Simulation summary

the gas-phase dissociative ionization e⁻ + Mo(tBu)Cl5 → Mo(tBu)Cl4⁺ (as loosely held pieces) + Cl + 2 e⁻ | ωB97M-V//ωB97X-D3(BJ) (remark: not checked against measurements; far from the other functionals; the neutral has a lower form) | Eth (thermochemical, 0 K) 8.00 eV
(2×1)-reconstructed Si(100) carrying one H on every dimer atom, etch step (*Si)2(*SiH)SiH + Cl2(g) → (*Si)2SiHCl + *SiHCl (Cl2 breaking the Si-Si dimer bond), 1.18 nm² cell | r²SCAN+rVV10 | Si-Cl distance at the transition state (a bond that the reaction forms, shorter of two) 2.61 Å | Si-Cl distance at the transition state (a bond that the reaction forms, longer of two) 4.68 Å | Cl-Cl interatomic distance at the saddle point, a bond the reaction breaks 2.25 Å | Si-Si interatomic distance at the saddle point, a bond the reaction breaks 2.68 Å | lower bound on ν‡, the imaginary frequency at the saddle point 137 cm⁻¹
t-Hf₀.₅Zr₀.₅O₂:Zn (P42/nmc) with 3.12% Zn on the cation sublattice and 1.56% charge-compensating V_O on the O sublattice, clamped to the polar phase's (111) plane at -2% biaxial strain, in its own lowest orientation, one quasi-random Zr16Hf15ZnO63 cell | PBEsol (remark: the same calculation in r2SCAN+rVV10 missed its lab check; the tetragonal cell is distorted, and is tetragonal only on average) | ⟨ε^S⟩, static relative permittivity 35.0 | static permittivity normal to the film at fixed strain, with its fourfold axis at about 55° to the film's normal 38.0 | lowest principal clamped static permittivity ε^S 18.9 | intermediate principal static dielectric constant at constant strain 39.3 | highest principal component of the static clamped-strain permittivity 46.7
SiO₂(101) (α-cristobalite, single SiOH: 4.9 nm⁻²), Al atom (in C12H31AlN3; bonded to 3 N, and to O of the surface) of reacted Al(NEt2)3 (turned into C12H31AlN3 (with H from the slab, on O)), coverage 0.61 per nm² | r²SCAN+rVV10 (remark: other products may be lower) | min. Al-N bond distance 1.80 Å | longest Al–N bond 2.03 Å | interatomic distance of the Al-O bond (adsorbate to substrate) 1.75 Å | height h above the top non-H atom of the adsorbate-free slab 1.4 Å
InGaZnO₄ quenched into the amorphous state at 270 K ps⁻¹, Ga atom (bonded to 4 O; 3.62 Å from the defect) at an O vacancy (charge +2; the missing O was bonded to 3 In; nearest metals In at 2.3 Å, In at 2.5 Å, In at 2.7 Å, In at 3.2 Å and Ga at 3.5 Å) | r2SCAN (remark: not checked against measurements; a learned potential made the glass; without the cell's charged background, about 0.2 eV higher per unit of positive charge; with the core hole its sign may differ) | Ga 1s binding energy shift without final-state effects, relative to the Ga average in the defect-free film -0.02 eV | defect-induced initial-state shift in the Ga 1s binding energy of the same atom -0.05 eV
Ni₂LuSi₂ (I4/mmm) | RPBE + Boltzmann transport (remark: the same calculation in r2SCAN missed its lab check) | phonon-limited electrical resistivity along a at 295 K 21.6 μΩ-cm | electrical resistivity due to phonon scattering at 295 K, current along c 11.7 μΩ-cm | average electrical resistivity over crystal directions at 295 K, phonon scattering only 16.8 μΩ-cm
HfO₂ (P2₁/c), baddeleyite structure, axes a < b < c, β = 100°, in compression along [010], other stresses relaxed | r2SCAN (remark: not checked against measurements; in r2SCAN an instability sets in before the peak) | ideal strength normalized by Young's modulus 0.098
SnPtY (Pnma), r2SCAN structure, axes b < a < c | PBEsol + Boltzmann transport with a constant mean free path (remark: the same calculation in r2SCAN missed its lab check; so anisotropic that a polycrystal's value can lie far from the mean) | single-band carrier concentration at 295 K from the absolute value of the mean RH 3.18 ×10²² cm⁻³ | Hall mobility at 295 K normalized to a 1 nm mean free path 1.05 cm2/V·s
amorphous In-Ga-Zn oxide (In:Ga:Zn = 3:2:1), Ga atom (bonded to 4 O; 3.82 Å from the defect) at an O vacancy holding one H (charge +1; as H on metal; the missing O was bonded to 3 In and 1 Ga; nearest metals Ga at 2.1 Å, In at 2.2 Å, In at 2.3 Å, In at 2.6 Å and Zn at 3.6 Å) | HSE06 on r²SCAN geometries (remark: such values missed their lab check; a learned potential made the glass) | C_Q (e²qQ/h) of ⁷¹Ga 10.3 MHz
amorphous Si₃N₄ with 4.3×10¹⁴ cm⁻² NH₂ and 4.3×10¹⁴ cm⁻² NH, reaction [CHO2]* + Ru(EtCp)2 → EtCp* + [CHO2]Ru(EtCp) (Ru(EtCp)2 = bis(ethylcyclopentadienyl)ruthenium) at a full inhibitor layer of HCOOH (bound by HCOOH + NH2* → CHO2* + NH3; 4.3 per nm²), less one molecule per cell,, 1.16 nm² cell | HSE06-D3(BJ)//r²SCAN+rVV10 (remark: not checked against measurements; a higher saddle may lie on the way; from a constrained structure, not a true saddle; its edge-sharing tetrahedra may be unusually reactive; one patch of a glass that a learned potential made; the slab has a lower form) | transition-state energy relative to the separated reactants 3.34 eV
H-precovered GaN(0001̄), reaction Al(CH3)3(g) + H* → Al(CH3)2* + CH4(g) (exchange with a surface group; the molecule's C atom bonds to the surface group's H atom, and the rest of the molecule stays on the surface) at a surface N atom, H on three top atoms in four, 1.05 nm² cell | HSE06-D3(BJ)//r²SCAN+rVV10 (remark: not checked against measurements) | activation barrier relative to the adsorbed state 1.47 eV | transition-state energy relative to the separated reactants -1.03 eV | backward barrier from the adsorbed products 1.02 eV
gaseous AlMe2(vinyl)⁻, doublet, anion of: dimethyl(vinyl)aluminium | ωB97X-D3(BJ) (remark: the ion is at best metastable) | shortest Al–C bond length (central atom to ligand) 2.002 Å | longest Al(center)–C(ligand) distance 2.011 Å | min ∠C-Al-C 110 degrees | ∠(C–Al–C)_max 112 degrees
gas-phase dissociative ionization e⁻ + MoCpMe(CO) → MoMe(CO) + Cp⁺ + 2 e⁻ | r²SCAN-D4//ωB97X-D3(BJ) (remark: not checked against measurements; a ground state's spin is unsure) | Eth (thermochemical, 0 K) 12.01 eV
polar orthorhombic (Pca21) ZrO2 with Ce on 6.25% of the cation sites, stress-free, one quasi-random Zr30Ce2O64 cell, uniform polarization reversal through the tetragonal structure | LDA (remark: not checked against measurements) | switching barrier Eb 27.9 meV per formula unit | relative energy of the reversed state (initial state = 0, dopants not redistributed) 2.6 meV per formula unit | Ps = ΔP/2 along the c axis 53.2 μC/cm²
the intermediate in the aqueous oxidation of the Si-Si bond of Si(SiH3)F2-SiH3 (a cluster model of silicon) by H2O2 with H3O⁺, 3 further explicit waters, etchant at 1 mol/L, its parts already together, multistep oxidation; at this point: adduct | B3LYP-D4/C-PCM | Si–Si distance to the leaving group 2.354 Å | new Si–O bond length 1.882 Å | entering group–reaction centre–leaving group bond angle 93 degrees
the reaction MoOCl3* → MoCl3* + O* on Si-terminated tetragonal MoSi2(112) | harmonic transition-state theory on r²SCAN+rVV10//rev-vdW-DF2 (remark: the same calculation in rev-vdW-DF2 missed its lab check on barriers; the saddle has no imaginary mode on a rigid slab; it probably has a faster way to split) | log10 of the forward rate constant in s⁻¹ at 200 °C 5.3 | log10 of the forward rate constant in s⁻¹ at 300 °C 6.6 | log10 of the forward rate constant in s⁻¹ at 400 °C 7.6 | log10 of the backward rate constant in site⁻¹ s⁻¹ at 300 °C and unit coverages -3.5 | log10 of the reaction probability per incident gas molecule at 300 °C 0.0